Simulation summary

NiAgCu2 in P2/m by MACE-MPA-0 (machine-learned potential) => volume 13 Å³ per atom
LaCu2BiO2Te2 in Cmm2 by SevenNet-0 (machine-learned potential) => volume 21 Å³ per atom
TiTcPtAl in F-43m by MS2 => volume 14 Å³ per atom
Ta2MoSi2C5 in P3m1, ordering with P3m1 symmetry, 43% of pairs unlike by PBEsol => volume 12 Å³ per atom
Pt2Ni2AgRu3 in Pmm2 by PET-OMat-S (machine-learned potential) => volume 14 Å³ per atom
LuZrN2 in P4/mmm by HSE06 => volume 13 Å³ per atom
ScPd2Ga4 in R-3m, -2% [11-20] uniaxial strain by HSE12s => volume 17 Å³ per atom
Ru2RhNi2Ga5 in R-3m, +1% [0001] uniaxial strain by PBEsol => volume 13 Å³ per atom
MnPd5 in Amm2, +1.5% [100] uniaxial strain by r2SCAN => volume 15 Å³ per atom
Cs4CrTe4 in I-42m by MACE-MPA-0+D3(BJ) (machine-learned potential) => volume 47 Å³ per atom
CsAgBr2I in I4/mmm by r2SCAN => volume 35 Å³ per atom
PuIn2 in Cmmm, biaxial ε∥ = +1.5%, (100) plane by PBEsol (remark: not the ground state) => volume 24 Å³ per atom
Y3Si in R-3m by SG4 => volume 28 Å³ per atom
SiGe3 in P3m1, -1.5% biaxial strain in the (0001) plane by PBEsol => volume 21 Å³ per atom
Li2Nb2SeS5 in Cm by SevenNet-0 (machine-learned potential) => volume 18 Å³ per atom
Cu2NiSnO4 in P2/m, parallel spin configuration by AM05+U => volume 12 Å³ per atom
NbZnGa in P63/mmc by r2SCAN+D3(BJ) => volume 15 Å³ per atom
TaSn2PtS8 in P2/m, biaxial ε∥ = -0.5%, (001) plane by rev-vdW-DF2 => volume 21 Å³ per atom
Ni3Sn-type Ti3In, -0.5% [1-100] uniaxial strain by r2SCAN => volume 18 Å³ per atom
InB6N4As3 in Imm2, biaxial ε∥ = -2.4%, (010) plane by r2SCAN => volume 10 Å³ per atom
Ti3Co3Ge2Si in P-62m, -3% [11-20] uniaxial strain by PET-OMat-S (machine-learned potential) => volume 13 Å³ per atom
AgAuCdSiS4 in I-4 by r2SCAN0 => volume 22 Å³ per atom
Ti5NbIr6 in Immm by BLYP => volume 16 Å³ per atom
TiMnFePt in Pmmm, -1.2% uniaxial strain along [001] by r2SCAN (remark: doubtful) => volume 14 Å³ per atom